| Crystal | Symmetry | System | Functional | Remark | Result |
|---|---|---|---|---|---|
| Ti2AlC | P63/mmc, #194 | Au diffusion via vacancies, on Al's site, paired with a vacancy of Al | PBEsol on r2SCAN geometries | not checked against measurements | solute-vacancy binding energy (positive if they attract) 0.21 eV |
| amorphous In-Ga-Zn oxide (In:Ga:Zn = 1:1:4) | - | O atom (bonded to 1 In, 1 Ga and 2 Zn; 3.25 Å from the defect) at an O vacancy holding one H (charge +1; as H on metal; the missing O was bonded to 1 In and 3 Zn; nearest metals Zn at 1.8 Å, Zn at 1.8 Å, Zn at 2.0 Å, In at 2.4 Å and Ga at 3.6 Å) | r2SCAN | such values missed their lab check; a learned potential made the glass | quadrupole coupling C_Q of ¹⁷O 2.75 MHz; field-gradient asymmetry η 0.52 |
| tetragonal rutile tin(IV) oxide | - | Al-for-Sn substitution, neutral, 1 unpaired electron, 1e20 defects/cm³, averaged over directions | PBEsol (partly with r2SCAN force constants) + T-matrix and Boltzmann transport | the same calculation in r2SCAN missed its lab check; leaves out scattering by the defect's spin or reorientation; sensitive to a small gap between the defect's levels | lattice thermal conductivity at 300 K (free paths limited by boundaries to 20 nm) 8.69 W/(m K); lattice thermal conductivity at 300 K (free paths limited by boundaries to 100 nm) 14.6 W/(m K); lattice thermal conductivity at 300 K (free paths limited by boundaries to 1000 nm) 21.5 W/(m K) |
| 2H-phase MoSe2 (P63/mmc) with 2.08% O-for-Se substitution (dopant concentration 6.7×10²⁰ cm⁻³) | - | bulk layered crystal, periodic array of neutral dopants, at the undoped r2SCAN+rVV10 lattice, no spin-orbit coupling | LAK on r2SCAN+rVV10 geometries | not checked against measurements | energy of the conduction valley at 0.25 of the way from K to H relative to the band edge (undoped host) 0.172 eV; change on doping in the energy of the conduction valley at 0.25 of the way from K to H relative to the band edge -0.046 eV; depth of the valence valley at K below the valence band edge (undoped host) 0.313 eV; change on doping in the depth of the valence valley at K below the valence band edge 0.062 eV |
| GaSe/In2Te3 heterobilayer with polar α-In2Se3-type In2Te3 | - | 2×2 on √3×√3 cells, rotated by 30°, the polar layer strained to fit, the polar layer's dipole away from GaSe, which lies on its sixfold side | r2SCAN+rVV10 | not checked against measurements | valence band maximum relative to the vacuum above (at 0.43 of the way from Γ to K in the supercell's folded zone) -5.747 eV; share of the valence band maximum on layer 1 from the bottom 100 %; share of the valence band maximum on layer 2 from the bottom 0.00 %; conduction band minimum relative to the vacuum above (at M in the supercell's folded zone) -4.736 eV; share of the conduction band minimum on layer 1 from the bottom 99 %; share of the conduction band minimum on layer 2 from the bottom 1 % |
| the reaction AlH(CH3)2* → Al(CH3)2* + H* on Al/Ir-terminated IrAl(110) precovered with 9.8 F per nm² | - | 1.02 nm² cell | harmonic transition-state theory on RPBE//rev-vdW-DF2 | the surface itself rearranges; the layer rearranges into a higher form than its reference, and a lower one may exist; an adsorbed state may be short-lived; it may split as it lands; the layer has a lower arrangement that the search missed; the saddle has no imaginary mode on a rigid slab; the search may have missed a lower arrangement of the layer; may include a further rebuilding of the surface | log10 of the forward rate constant in s⁻¹ (200 °C) 10.1; log10 of the forward rate constant in s⁻¹ (300 °C) 10.7; log10 of the forward rate constant in s⁻¹ (400 °C) 11.0 |
| Al,Ti-codoped t-Hf0.5Zr0.5O2 (P42/nmc) with 6.25% Al and 3.12% Ti on the cation sublattice and 1.56% of O sites vacant for charge compensation | - | stress-free, one quasi-random Zr15Hf14Al2TiO63 cell | r2SCAN+rVV10 | the tetragonal cell is distorted, and is tetragonal only on average | effective coordination number of Ti 5.3; mean bond length of Ti 1.931 Å; effective coordination number of O 3.2; mean bond length of O 2.100 Å |
| bare GaN(10-10) following chlorine adsorption, 4.1 × 10¹⁴ cm⁻² Cl added | - | reaction 1/2 Cl2(g) → Cl(surface), 0.99 nm² cell | r2SCAN+rVV10 | not checked against measurements | mean reaction energy (from zero up to this coverage) -1.61 eV; mean reaction energy (from 2.0 per nm² up to this coverage) -1.47 eV |
| (101)-oriented alpha-cristobalite SiO2 with 4.9 Q3 Si-OH surface sites per nm² | - | band of the bend of OH bonded to Si (mixed with the Si-O stretch of OH bonded to Si; motion of the slab's own bonds; the lower in wavenumber of 2 such; one mode per cell) at the reacting site before the step O-SiMe3* + WF6 → O-WF5* + SiMe3F (earlier: SiMe3(NMe2) binds at O-H and loses NMe2 as HNMe2), 1.6 nm² cell | rev-vdW-DF2 | such values missed their lab check in r2SCAN+rVV10 | harmonic wavenumber 866 cm-1 |
| hydroxylated hexagonal La2O3(0001), with 10.0 OH per nm² | - | etch step HBr(g) → Br (on 2 La) + H (on 1 OH) (HBr splitting its H-Br bond, starting over La and O), 1.20 nm² cell | HSE06-D3(BJ)//r2SCAN+rVV10 | the surface has many forms, and lower ones may exist; the surface is metastable, as it has a lower form | calculated gap of the thin slab with its surface states (before the step) 4.35 eV; highest occupied level of the slab (before the step, relative to vacuum) -5.24 eV; lowest unoccupied level of the slab (before the step, relative to vacuum) -0.89 eV; calculated gap of the thin slab with its surface states (with the products adsorbed) 5.07 eV |
| aluminium nitride | - | Li-for-Al substitution complexed with a vacancy on the N sublattice, charge +1, atom: N with 3 Al at 1.81 to 1.84 Å and 1 Li at 1.92 Å, 1.9 Å from the defect | r2SCAN | - | Bader charge of N (ground state) -2.35 e; change in the Bader charge of N (from the perfect crystal) 0.05 e |
| (111) surface of germanium with every outermost atom terminated by a single hydrogen atom | - | etch step (*Ge)GeH2F + HF(g) → *GeH + GeH2F2(g) (HF breaking the last Ge-Ge back bond), 1.25 nm² cell | rev-vdW-DF2//r2SCAN+rVV10 | r2SCAN+rVV10 missed its lab check on barriers | activation barrier (from the adsorbed state) 1.64 eV; transition-state energy (relative to the separated reactants) 1.26 eV; reverse barrier (from the adsorbed products) 1.37 eV |